Simulation summary

| compound | space group | case | method | result |
|---|---|---|---|---|
| orthorhombic Cu₂SiSe₃(100) surface | Cmc2₁ | 11.5 Å thick | HSE06 | calculated bandgap 2.12 eV |
| tetragonal Ag₄CuIn(110) surface | P4/mmm | 6.3 Å thick | HSE06 | calculated bandgap 0.00 eV |
| tetragonal Pd₂Ni₂GeTi | P4mm | - | r²SCAN | unit cell dimension a 3.614 Å; unit-cell parameter c 6.389 Å; calculated density 8.971 g/cc; ⟨dNN⟩ 2.440 Å; mean interatomic distance between palladium and its 13 nearest neighbouring atoms 2.869 Å |
| orthorhombic Zr₂Ag₂In₃Sn | Fmmm | - | PBEsol | formation energy per atom -0.33 eV/atom |
| Hf₆CuTe₂ | - | slab model of the (101̄0) surface, thickness ≈ 13 Å, indices referred to the ordered cell, Zr substituted for the outermost Hf | r²SCAN | magnetic moment 0.22 μB per atom |
| Ca3Ni7Si2 | R-3m | - | PBEsol | density of states within about 0.4 eV of the Fermi energy 0.567 states/eV per atom; Voigt–Reuss–Hill shear modulus 54.66 GPa; E_Hill 141.1 GPa; elastic stiffness coefficient c11 176.5 GPa; elastic stiffness coefficient c12 69.51 GPa; elastic stiffness coefficient c13 77.36 GPa |
| tetragonal TiPt₈ | I4/mmm | - | MN15-L | density of states within about 0.4 eV of the Fermi energy 0.779 states/eV per atom |
| Ga8N5P3 | P3m1 | As substituting for N (site 1 of 5), 1 in 15 | r²SCAN | substitution energy E_sub 0.40 eV |